Simulation summary

Crystal & System & Method & Remark & Mean S-Mo ICOHP (added S bonded to 1 Mo) [eV] & Mean S-Mo bond order ICOBI (added S bonded to 1 Mo) \\
\hline
initially bare α-MoO3(010), after replacing 7.0 O per nm² by S & periodic surface cell, 1.29 nm² in area & r2SCAN+rVV10 & from a provisional projection; the slab may be too thin & -7.71 & 1.96 \\